When the reactant complex (RC) for Sc(N(CH3)2)3 + Cl → Sc(CH3NCH2)(N(CH3)2)2 + HCl, a gas-phase abstraction (doublet state) is calculated with PBE0-D3(BJ)//ωB97X-D3(BJ) (remark: not checked against measurements), the enthalpy at 298 K relative to the separated reactants is -323.4 kJ/mol.
We ran GGA-PBEsol on the band of the symmetric N-H stretch of NH2 bonded to Al and Hf (one mode per cell) at the reacting site before the step N-H* + N-Hf(NH2)3* → (N)2Hf(NH2)2* + NH3 (earlier: HfCl4 binds at N-H and loses Cl as HCl, then NH3 replaces the grafted group's Cl with NH2, releasing HCl (three times)) on saturated AlN(10-10) with one Al–NH2 bond per topmost Al and one N–H bond per topmost N (slab model with a cell area of 0.9 nm²) (remark: not checked against measurements; another conformer than in r2SCAN+rVV10) and found that its infrared intensity (per cell, field normal to the surface) is 2.1 km/mol.